| compound | space group | functional | remark | total magnetic moment per atom [Bohr magnetons per atom] |
|---|---|---|---|---|
| SrCaZr$_2$O$_6$ | R$\bar{3}$ | B3LYP | - | 0.00 |
| Mn2TiTe4 | Pnma | r²SCAN | the magnetic order is undecided | 0.00 |
| BaCu$_2$Si$_2$ | I4/mmm | r²SCAN | - | 0.00 |
| ZrMnGe | P$\bar{6}$2m | r²SCAN | - | 0.96 |
| La$_4$Ga$_2$O | I4/mmm | r²SCAN | - | 0.00 |
| CaGeO$_3$ | R$\bar{3}$c | r²SCAN | - | 0.00 |
| Rb$_2$Na$_2$Bi$_2$Ge$_2$O$_7$(CO$_3$)$_2$ | C2 | r²SCAN | - | 0.00 |
| Ca5Ga12(OH)8S12Cl2 | P-3m1 | HSE06+D3 | - | 0.00 |
| Ni$_3$Si | I$\bar{4}$ | r²SCAN | - | 0.00 |
| NaFeO$_3$ | Imma | r2SCAN+U | - | 0.89 |
| TaMo$_7$Ge$_4$Si$_{12}$ | I4/mmm | r²SCAN | - | 0.00 |
| InTe | P-6m2 | r2SCAN+rVV10 | - | 0.00 |
| TlLaSc7In7F48 | R3 | r2SCAN0 | - | 0.00 |
| Ta$_4$Mo$_3$S$_{14}$ | R3 | r²SCAN | - | 0.00 |
| MnFeNi4Rh2 | P4/mmm | r²SCAN | - | 1.37 |
| Be2SeS | Pna21 | HSE06 | - | 0.00 |
| MgBeSiB$_5$ | P2$_1$/c | r²SCAN | - | 0.00 |
| BiPdZr$_8$As$_3$Te$_8$ | R$\bar{3}$m | r²SCAN | - | 0.00 |
| La$_5$RhTe$_4$ | C2/m | r2SCAN+rVV10 | - | 0.00 |
| Sr10(AsO4)6(O2) | P-6 | r2SCAN+rVV10 | - | 0.00 |
| Ca3(BO3)P | P63/mmc | r²SCAN | - | 0.00 |
| Cd$_{10}$Ga$_3$O$_{16}$ | R$\bar{3}$m | r²SCAN | the magnetic order is undecided | 0.10 |
| In$_{17}$N$_{12}$ | P$\bar{4}$m2 | r2SCAN+rVV10 | - | 0.00 |
| HoInTe2 | R-3m | r2SCAN+rVV10 | 4f moments left out | 0.00 |